Crystal & Case & Theory & Combined contribution of all carbon atoms to the net spin magnetisation [electrons] & Combined contribution of all silicon atoms to the net spin magnetisation [electrons] \\
\hline
diamond (carbon) & silicon–vacancy pair (Si_C–V_C), charge -1, spin 1/2, about C2h symmetry & r²SCAN on HSE06 geometries & 0.98 & 0.01 \\